Calculated properties

| Formula | Symmetry | System | Functional | Work function [eV] |
|---|---|---|---|---|
| Hf1 O1 Zr2 | No. 15 | (3 1 -1) surface plane | r²SCAN | 3.68 |
| Cu4 La3 Si4 | No. 71 | (1 1 4) surface plane | r²SCAN | 3.49 |
| Sm1 Zn12 | No. 139 | (0 0 1) surface plane | r²SCAN | 4.09 |
| Fe2MnSi | Fm-3m | (110) surface | r²SCAN | 4.71 |
| Ru5 Sc4 Ta1 | No. 123 | (1 1 1) surface plane | r2SCAN+rVV10 | 4.12 |
| Sc2Co5GaB2 | P4/mbm | (100) surface, no spin | GGA-PBEsol | 3.96 |
| Ge1 Ir1 Ti1 | No. 46 | (1 1 0) surface plane | r²SCAN | 4.33 |
| Al2 Ir1 Li1 | No. 225 | (1 1 1) surface plane | r²SCAN | 3.36 |
| C1 Co2 Ge1 La1 | No. 63 | (1 1 2) surface plane | r²SCAN | 3.47 |
| tantalum monoxide | No. 221 | (3 1 0) surface plane | r²SCAN | 3.54 |
| Os1 Tc1 Ti2 | No. 225 | (2 1 0) surface plane | r2SCAN+rVV10 | 4.08 |
| Hf4 O1 | No. 64 | (0 4 1) surface plane | r²SCAN | 3.90 |
| Al3 Nb2 Pd1 | No. 194 | (21-30) surface plane | r²SCAN | 4.28 |
| Y2Pd4Zn3 | Cmce | (110) surface | r²SCAN | 3.78 |
| In2 Pd1 | No. 225 | (1 1 0) surface plane | r2SCAN+rVV10 | 4.42 |
| Hf2 In1 Nb1 | No. 63 | (1 1 0) surface plane | r2SCAN+rVV10 | 4.14 |